K$_3$Cl$_2$Br (P-3m1), neutral V$_\text{Br}$, 36-atom cell by DFT-PBE -> mean outward shift of the defect site's first shell of neighbours -0.019 Å, largest shift of a host atom 0.072 Å
ordered Sn$_{0.125}$Si$_{0.375}$Ge$_{0.5}$ (P-43m), neutral V$_\text{Sn}$, 32-atom cell by DFT-r2SCAN -> mean outward shift of the defect site's first shell of neighbours -0.259 Å, largest shift of a host atom 0.259 Å
Ag4In2SnSb (Pmm2), neutral Sb-on-Sn antisite, 32-atom cell by DFT-PBE -> mean outward shift of the defect site's first shell of neighbours -0.006 Å, largest shift of a host atom 0.109 Å
Pd$_6$GeSi$_2$ (P31m), neutral V$_\text{Si}$, 27-atom cell by DFT-r2SCAN -> mean outward shift of the defect site's first shell of neighbours 0.040 Å, largest shift of a host atom 1.706 Å